the reaction NH3* + I* → NH2* + HI* on Si-terminated HfSi(210) (axes b < c < a) / rev-vdW-DF2 (remark: not checked against measurements) / reaction energy for separately adsorbed reactants and products: 1.54 eV
reaction Ru(cymene)(chd)* + O* → Ru(cyclo[CH2CHCHCHCHCH])(cymene)* + OH* on Ru(0001), chd: 1,3-cyclohexadiene, cymene: p-cymene / harmonic transition-state theory on r2SCAN+rVV10//rev-vdW-DF2 (remark: the same calculation in rev-vdW-DF2 missed its lab check on barriers; an adsorbate's ring lies on the surface, and has nearly left its metal) / lg(k_rev/s⁻¹) at 300 °C, site-normalised, unit coverages: -23.8
AlAs (F-43m) with O on 3.12% of the As sites (6.8×10²⁰ cm⁻³), periodic array of neutral dopants, at the undoped r2SCAN lattice, site symmetry 3m, no spin-orbit coupling / LAK on r2SCAN geometries (remark: not checked against measurements; other states lie between the host-like edges) / calculated doping-induced band gap change between the host-like band edges: 0.076 eV
Si(100)-(2×1), with one H on each dimer atom, one impact of a neutral 25 eV Ar atom, incident along the normal, on a line that passes 0.35 Å from H 1.4 Å above the top and 0.28 Å from Si at the top, slab at 0 K / RPBE on r2SCAN geometries (remark: not checked against measurements; not converged with the k-mesh; one trajectory, not a mean) / lasting change in total energy on going from the undisturbed target and free incident particle to the relaxed target plus any departed particles at rest: 7.25 eV
amorphous phase of In-Ga-Zn-O with 1:4:1 cation stoichiometry, O atom (bonded to 2 Ga and 1 Zn; 2.83 Å from the defect) at an O vacancy (charge 0; the missing O was bonded to 3 Ga; nearest metals Ga at 1.2 Å, Ga at 1.7 Å, Ga at 3.0 Å, Zn at 3.1 Å and Ga at 3.5 Å) / HSE06 on r2SCAN geometries (remark: such values missed their lab check; a learned potential made the glass) / nuclear quadrupole coupling constant C_Q of ¹⁷O: 4.44 MHz
Ni(CO)4(ads) → Ni(CO)3(ads) + CO(ads) on NiSi2(111) (Si termination, I precoverage 5.2 nm⁻²), 1.15 nm² surface supercell / r2SCAN+rVV10//rev-vdW-DF2 (remark: the same calculation in rev-vdW-DF2 missed its lab check on clean surfaces' barriers; only an estimate, as no saddle converged) / forward activation barrier from the adsorbed reactant: 0.67 eV / apparent activation energy relative to the gas-phase reactant: 0.23 eV
gas-phase dissociative ionization e⁻ + Ni(OH)(iPr-amd) → Ni(iPr-amd) + OH⁺ + 2 e⁻, iPr-amd: N,N'-diisopropylacetamidinato / PBE0-D3(BJ)//ωB97X-D3(BJ) (remark: not checked against measurements) / 0 K thermochemical threshold energy: 16.83 eV
monoclinic HfO2 (space group #14), Al_Hf–Cu_i pair, charge +1, spin 1/2, about C1 symmetry, nucleus: Cu with 5 O at 1.90 to 2.30 Å, 1 Al at 2.49 Å and 1 Hf at 2.69 Å, part of the defect and with the most spin / HSE06 (remark: not checked against measurements) / e²Qq/h for ⁶³Cu: 52.5 MHz / quadrupole asymmetry parameter: 0.10
clean Cu(100), ordered monolayer of the carboxylic acid C13H23F3O2 (R-COOH → RCOO* + ½ H2, R = 12,12,12-trifluorododecyl) / BEEF-vdW on rev-vdW-DF2 geometries (remark: this kind of calculation missed its lab check) / optimal packing density among 3.16, 3.94 and 4.51 (lowest energy per molecule): 4.51 molecules/nm²
clean CoSi2(111) surface with Si–Co–Si trilayer termination, surface Si atom (bonded to 3 Co and 2 Si, and to O of the adsorbate; 0.1 Å below the adsorbate-free surface's top heavy atom; one of 2 alike) beside intact adsorbed RuO4, adsorption density 0.91 nm⁻² / r2SCAN ΔSCF on r2SCAN+rVV10 geometries (remark: its lab check passed, but had no case like this; partly dissociated, with a bond stretched by over 18%; may be in another magnetic state; at best metastable, as a reacted form is lower; a bond of the surface opens) / Si 2p3/2 core-level binding energy (CLBE, Fermi-level reference, aligned to one measured peak): 99.25 eV / binding energy offset of the silicon 2p3/2 photoemission peak from the substrate's own peak: -0.14 eV / ΔBE_initial(Si 2p3/2) vs. substrate peak: 0.09 eV / Si 2p3/2 core-level shift from the substrate line (final-state part only): -0.23 eV
one-OH-one-H-per-dimer Ge(100)-(2×1) with all OH on the same side of the row, after 2.3 nm⁻² of the OH is displaced by Cl, surface unit cell of 1.28 nm² / rev-vdW-DF2//r2SCAN+rVV10 (remark: r2SCAN+rVV10 missed its lab check on level shifts) / surface-modification-induced change in vacuum level relative to the electrostatic potential at the slab center: 0.66 eV
clean NiO(100), etch step CH3F(g) → CH3 (on 1 Ni) + F (on 1 Ni) (CH3F breaking its C-F bond), surface unit cell of 1.38 nm² / RPBE//r2SCAN+rVV10 (remark: not checked against measurements; no Hubbard U) / binding energy of the reactant on the surface before reaction (negative if bound): 0.15 eV / ΔE_rxn (separated reactants → product): 0.54 eV